formula; symmetry; system; theory; result
Rh₃Si; I4/mcm, no. 140; -; MACE-MPA-0 (machine-learned potential); "Voigt–Reuss–Hill shear modulus 84.85 GPa; Hill-averaged Young's modulus 226.8 GPa; C11 325.8 GPa; C12 154.5 GPa; C13 191.2 GPa; C33 364.1 GPa"
CaTl₃ (3 1 1) surface; Pm3̄m, no. 221; thickness t = 8.6 Å; mBEEF; work function 3.39 eV